First-principles data

| Formula | Space group | Functional | Result |
|---|---|---|---|
| C26H16Te2 | P2_1/c, No. 14 | r2SCAN+D3(BJ) | volume 11 Å³/atom |
| LaSiNbO6 | P-31c, No. 163 | WC | mean electron mass 1.33 m_e |